Calculated properties

Sc$_{3}$TlO [Pm-3m, cubic] | HSE | calculated band gap 0.00 eV